DFT results

Q: What does r2SCAN give for Cu3Al10Se17 in C2, monoclinic?
A: The density is 4.22 g/cm³, the energy above competing phases is 8 meV/atom, the cohesive energy is 3.90 eV/atom and the states at Fermi level is 0.34 per eV per atom.

Q: What does r2SCAN+rVV10 give for a silver interstitial (Ag_i) in ordered CdSe0.8S0.2 in P3m1, trigonal?
A: The volume that one added Ag atom takes up is 17.0 Å³ and the change of the cell's net moment with one Ag atom added is 0.00 μB.

Q: What does r2SCAN give for the (310) surface of Os4HgSb12 in Im-3?
A: The surface energy is 0.82 J/m².

Task: estimate the HSE06+D3 result for NbW2S5Cl in P-3m1, trigonal.
Answer: computed band gap 0.71 eV